Computed values

We ran r²SCAN+rVV10, harmonic on BeHf₂GeTe (P-6m2) (element: Ge) and found that its RMS displacement of Ge along one axis at 298 K (r2SCAN+rVV10) is 0.065 angstrom.